Simulation summary

BLYP predicts that trigonal indium scandium aluminum nitride InSc₃Al₂N₆ [P3m1] (using the InGa₃Al₂N₆ cell parameters) (remark: doubtful) has a mean electron mass of 1.19 m_e.
DFT (PBEsol) predicts that CsI [Fm-3m] has a mean electron mass of 0.34 m_e. In the lab, CsI (CsCl type, Pm-3m) shows an electron mass of 0.96 m_e (polaron mass).
DFT (PBE) predicts that monoclinic indium gallium aluminum nitride In₃Ga₃Al₂N₈ [Cm] (-3% (100) biaxial strain) has a mean electron mass of 0.12 m_e.
DFT (PBE) gives 24R-carborundum a mean electron mass of 0.46 m_e. In the lab, SiC (α, P63mc) shows an electron mass of 0.6 m_e (averaged effective mass).
DFT (PBEsol) gives tetragonal BST 50/50 [P4/mmm] (+2% uniaxial strain parallel to [110]) a mean electron mass of 0.58 m_e.
r2SCAN meta-GGA predicts that a sheet of indium gallium sulfide In₃GaS₄ has a mean electron mass of 0.28 m_e.
GLLB-SC gives tetragonal tellurium(II) chloride [P4₂/mnm] a mean electron mass of 0.76 m_e.
DFT (PBEsol) predicts that monoclinic In₂GaAlAs₃P [Cm] has a mean electron mass of 0.04 m_e.
DFT (PBE) predicts that InB3N4 [P-43m] has a mean electron mass of 0.89 m_e.
DFT (PBE) gives orthorhombic GeSi₃O₈ [Cmmm] (ε_biax = +1.6% in the (001) plane, all other strains zero) a mean electron mass of 0.40 m_e.
AM05 predicts that trigonal indium aluminum nitride In₂AlN₃ [P3m1] has a mean electron mass of 0.07 m_e.
DFT (PBE) gives orthorhombic MgSnSiO₅ [Amm2] (+1.6% uniaxial strain parallel to [001]) a mean electron mass of 0.34 m_e.